Calculated properties

Te4O9 in R-3, zirconium replacing tellurium (6-fold site), 1-in-8 replacement
functional: r²SCAN
net spin magnetic moment per cell: 2 μB
largest single-site spin moment (m_max): 0.157 μB

magnesium zinc selenide (MgZnSe2) in Pmc21, arsenic replacing selenium (site 2 of 2), 1-in-16 replacement
functional: GGA-PBEsol
net spin magnetic moment per cell: 1 μB
largest single-site spin moment (m_max): 0.311 μB

Sn2GeSi3N8 in R3m, bismuth replacing tin (4-fold site), 1-in-4 replacement
functional: LDA
remark: doubtful
net spin magnetic moment per cell: 0.357 μB
largest single-site spin moment (m_max): 0.087 μB

M-NbYO4, calcium replacing niobium, 1-in-8 replacement
functional: r²SCAN+D3(BJ)
net spin magnetic moment per cell: 3 μB
largest single-site spin moment (m_max): 0.737 μB

H2VO3 in C2/c, tantalum replacing vanadium, 25% Ta substitution
functional: GGA-PBEsol
net spin magnetic moment per cell: 4 μB
largest single-site spin moment (m_max): 1.548 μB

barium magnesium phosphide (BaMg2P2) in I4/mmm, silicon replacing phosphorus, 1-in-18 replacement
functional: r²SCAN+D3(BJ)-ATM
net spin magnetic moment per cell: 1 μB
largest single-site spin moment (m_max): 0.276 μB

tetragonal TiPbO3, ruthenium replacing titanium, 1-in-8 replacement
functional: PBEsol+U
net spin magnetic moment per cell: 2 μB
largest single-site spin moment (m_max): 1.245 μB

Mg12CSe11 in R3, far pair
functional: r²SCAN
net spin magnetic moment per cell: 4 μB
largest single-site spin moment (m_max): 1.231 μB

Nb2Gd2PO7 in P1, dopants close together
functional: GGA-PBEsol
net spin magnetic moment per cell: 28 μB
largest single-site spin moment (m_max): 6.882 μB
defect pairing energy (negative when pairing is favourable): -3.511 eV

aluminum zirconium titanium oxide (Al4ZrTiO10) in Amm2, neutral vacant aluminum site (site 1 of 2), calculated in a cell of 48 atoms
functional: r²SCAN
net spin magnetic moment per cell: 3 μB
largest single-site spin moment (m_max): 0.726 μB

magnesium zinc selenide (MgZn2Se3) in I-4m2, copper replacing magnesium, 11.1% Cu substitution
functional: r²SCAN
net spin magnetic moment per cell: 1 μB
largest single-site spin moment (m_max): 0.329 μB

Sc2H2ClBr3 in P3m1, tellurium replacing bromine (site 3 of 3), 1-in-12 replacement
functional: r²SCAN+D3(BJ)
net spin magnetic moment per cell: 1 μB
largest single-site spin moment (m_max): 0.510 μB